Computed values

* free-standing SnO2(110) thin film (rutile, P42/mnm, 4 cation layers), (2×1) surface cell, 2 extra O in peroxide form per face per 43 Å²: r²SCAN+rVV10 (remark: not checked against measurements) avg. bond length of surface O (CN = 3) 2.11 Å, mean Bader charge of 3-coordinate oxygen at the surface -1.27 e, mean bond length of peroxide O bound to 1 cation (at the surface) 2.12 Å, mean Bader charge of peroxide O bound to 1 cation (at the surface) -0.52 e, average bond length of surface peroxide O bonded to 2 cations 2.14 Å, average net Bader charge of peroxide oxygen bonded to 2 cations at the surface -0.70 e
* free-standing (0001) film of hexagonal La2O3, space group P-3m1, 6 cation layers thick, indexed with a = 3.9 Å, b = 3.9 Å, c = 6.1 Å, (2×2) surface cell, unpassivated: r²SCAN+rVV10 (remark: not checked against measurements) avg. bond length of surface O (CN = 3) 2.35 Å, mean Bader charge of 3-coordinate oxygen at the surface -1.37 e
* a free-standing (111) film of 5 cation layers cut from cubic P-43m ZrO2, at -4.5% biaxial strain, bare, held to its symmetry: r²SCAN+rVV10 (remark: not checked against measurements; keeps its phase only while its symmetry is held) mean cation–O bond length for 3-coordinate O on the positively polarized surface 2.15 Å, mean Bader partial charge on oxygen atoms bridging 3 cations at the face toward which the polarization points -1.33 e, mean cation–O bond length for 4-coordinate O on the positively polarized surface 2.17 Å, mean Bader partial charge on oxygen atoms bridging 4 cations at the face toward which the polarization points -1.35 e
* vacuum-separated Hf0.5Zr0.5O2 (011) slab containing 8 cation planes and constructed from the non-centrosymmetric orthorhombic structure (space group Pca2_1), peroxo species formed by adding 3 O to each surface of a 37 Å² cell, c-axis polarization, Hf and Zr occupying alternate cation planes: r²SCAN+rVV10 (remark: not checked against measurements) mean M–(μ_3-O) bond distance on the face with negative bound charge 2.08 Å, average net Bader charge of O with 3 cation neighbors at the P− surface -1.27 e, mean bond length of peroxide O bound to 1 cation (at the polarization's negative face) 2.02 Å, mean Bader charge of peroxide O bound to 1 cation (at the polarization's negative face) -0.53 e, mean bond length of peroxide O bound to 2 cations (at the polarization's negative face) 2.27 Å, mean Bader charge of peroxide O bound to 2 cations (at the polarization's negative face) -0.57 e